Q: What does r2SCAN+rVV10 give for a free-standing (100) film of 8 cation layers cut from anatase (I41/amd) TiO2 (2×1 cell, with 4 NH3 taken up on each face per 72 Å² cell) (remark: not checked against measurements; sensitive to the arrangement of H)?
A: The absolute difference in E_vac between the top and bottom surfaces is 0.00 eV and the ionisation energy change ΔIE from the bare film (bulk band-edge reference, two-face average) is -2.54 eV.

Q: What does LDA on r2SCAN+rVV10 geometries give for an m-HfO₂ (-101) slab in vacuum (P21/c, 8 cation layers) (5 H₂O adsorbed on each surface per 35 Å² cell) (remark: not checked against measurements; some molecules are loosely bound and turn easily; sensitive to the arrangement of H)?
A: The absolute difference in E_vac between the top and bottom surfaces is 0.00 eV.

Task: estimate the r2SCAN+rVV10 result for a (100) slab in vacuum with 6 cation layers cleaved from bulk α-PbO₂-type GeO₂ (space group Pbcn) (HF adsorbed on both surfaces at 1 per 25 Å² each, indexed to lattice parameters 4.3, 5.3 and 4.8 Å) (remark: not checked against measurements; sensitive to the arrangement of H).
Answer: absolute difference in E_vac between the top and bottom surfaces 0.00 eV and ionisation energy change ΔIE from the bare film (bulk band-edge reference, two-face average) -0.17 eV

Q: What does LDA on r2SCAN+rVV10 geometries give for a free-standing (100) film of 3 cation layers cut from tetragonal (P42/nmc) Hf0.5Zr0.5O2 (indexed on a 3.6 × 3.6 × 5.2 Å cell, Hf and Zr in alternate planes, bare) (remark: not checked against measurements; the film left that phase as it relaxed, and what it became depends on the search)?
A: The absolute difference in E_vac between the top and bottom surfaces is 0.41 eV.